* CoCu2 in Fm-3m, (111) surface, 6.4 Å film: DFT-PBE (remark: doubtful: the cells may differ in a second way, such as a distortion that only some of them made, so their differences needn't come from the stated change) mean nearest-neighbor separation 2.359 Å, slab thickness between the outermost nuclei 3.900 Å, minimum interatomic distance 2.345 Å
* FeMnO2 in #141, (0 0 1)-oriented surface, 6.7 Å thick: DFT-PBE mean nearest-neighbor separation 2.153 Å, slab thickness between the outermost nuclei 4.562 Å, minimum interatomic distance 2.126 Å
* Ni2PdCo in #12, (0 1 0)-oriented surface, 7.8 Å thick: DFT-PBE mean nearest-neighbor separation 2.435 Å, slab thickness between the outermost nuclei 6.670 Å, minimum interatomic distance 2.380 Å
* hcp Cu in #194, (11-20)-oriented surface, 7.7 Å thick: DFT-PBE mean nearest-neighbor separation 2.497 Å, slab thickness between the outermost nuclei 6.252 Å, minimum interatomic distance 2.497 Å
* hcp Gd, (0001)-oriented surface, 8.5 Å thick: DFT-PBEsol mean nearest-neighbor separation 3.448 Å, slab thickness between the outermost nuclei 5.535 Å, minimum interatomic distance 3.448 Å
* ordered Hf0.5Ti0.5O2 in #12, (0 0 1)-oriented surface, 7.2 Å thick: DFT-PBEsol mean nearest-neighbor separation 1.916 Å, slab thickness between the outermost nuclei 7.119 Å, minimum interatomic distance 1.844 Å
* CdHg2Te3 in P3m1, (11-20) surface, 9.2 Å film: DFT-r2SCAN mean nearest-neighbor separation 2.778 Å, slab thickness between the outermost nuclei 7.577 Å, minimum interatomic distance 2.767 Å
* NbSSe in #156, isolated sheet, 1L nanosheet: PBE+D3(BJ) mean nearest-neighbor separation 2.515 Å, thickness t measured between outermost atomic centres 3.231 Å, lattice parameter a 3.386 Å